Simulation summary

Y₆Sb₂As₃Te [C2/m, No. 12], Mössbauer hyperfine parameters of 121Sb by r2SCAN+rVV10 => isomer shift against InSb (Sb) 1.55 mm/s, quadrupole coupling (Sb) 0.32 mm/s, field gradient Vzz (Sb) -0.74 ×10²¹ V/m², field gradient's asymmetry (Sb) 0.83
Li₃NpSb₂Se₆ [C2/m, No. 12], Mössbauer hyperfine parameters of 121Sb by r2SCAN => isomer shift against InSb (Sb) -8.31 mm/s, quadrupole coupling (Sb) 0.55 mm/s, field gradient Vzz (Sb) -1.25 ×10²¹ V/m², field gradient's asymmetry (Sb) 0.12
Rh₄GaSb [Cmcm, No. 63], Mössbauer hyperfine parameters of 121Sb by r2SCAN => isomer shift against InSb (Sb) 2.35 mm/s, quadrupole coupling (Sb) -8.54 mm/s, field gradient Vzz (Sb) 19.5 ×10²¹ V/m², field gradient's asymmetry (Sb) 0.27
RuSbTe [Pmn21], 121Sb Mössbauer spectrum by r2SCAN => isomer shift against InSb (Sb) -0.36 mm/s, quadrupole coupling (Sb) 12.92 mm/s, field gradient Vzz (Sb) -29.5 ×10²¹ V/m², field gradient's asymmetry (Sb) 0.72
InGeSbO6 [P42nm], 121Sb Mössbauer spectrum by r2SCAN => isomer shift against InSb (Sb) 8.26 mm/s, quadrupole coupling (Sb) 1.81 mm/s, field gradient Vzz (Sb) -4.14 ×10²¹ V/m², field gradient's asymmetry (Sb) 0.18
Hf₂FeSb [P2₁/m, No. 11], Mössbauer hyperfine parameters of 121Sb by r2SCAN => isomer shift against InSb (Sb) 2.19 mm/s, quadrupole coupling (Sb) -1.47 mm/s, field gradient Vzz (Sb) 3.35 ×10²¹ V/m², field gradient's asymmetry (Sb) 0.88
Ba3SrSb3 [P213], 121Sb Mössbauer spectrum by r2SCAN+rVV10 => isomer shift against InSb (Sb) 0.79 mm/s, quadrupole coupling (Sb) -1.85 mm/s, field gradient Vzz (Sb) 4.22 ×10²¹ V/m², field gradient's asymmetry (Sb) 0.29
In₄GeSb₂Po [I-42m, No. 121], Mössbauer hyperfine parameters of 121Sb by r2SCAN+rVV10 => isomer shift against InSb (Sb) 0.37 mm/s, quadrupole coupling (Sb) -0.25 mm/s, field gradient Vzz (Sb) 0.57 ×10²¹ V/m², field gradient's asymmetry (Sb) 0.00
LaPd₅Sb₂ [Immm, No. 71], Mössbauer hyperfine parameters of 121Sb by r2SCAN => isomer shift against InSb (Sb) 1.61 mm/s, quadrupole coupling (Sb) 5.26 mm/s, field gradient Vzz (Sb) -12.0 ×10²¹ V/m², field gradient's asymmetry (Sb) 0.85
KLiSb₂Cl₈ [P-1, No. 2], Mössbauer hyperfine parameters of 121Sb by r2SCAN+rVV10 => isomer shift against InSb (Sb) -7.50 mm/s, quadrupole coupling (Sb) 6.84 mm/s, field gradient Vzz (Sb) -15.6 ×10²¹ V/m², field gradient's asymmetry (Sb) 0.63
Tl₃SbO₇ [Cmcm, No. 63], Mössbauer hyperfine parameters of 121Sb by r2SCAN => isomer shift against InSb (Sb) 8.26 mm/s, quadrupole coupling (Sb) -2.72 mm/s, field gradient Vzz (Sb) 6.20 ×10²¹ V/m², field gradient's asymmetry (Sb) 0.39
Ba₆BiSb₂I₃ [C2/m, No. 12], Mössbauer hyperfine parameters of 121Sb by r2SCAN+rVV10 => isomer shift against InSb (Sb) 1.16 mm/s, quadrupole coupling (Sb) -2.12 mm/s, field gradient Vzz (Sb) 4.84 ×10²¹ V/m², field gradient's asymmetry (Sb) 0.05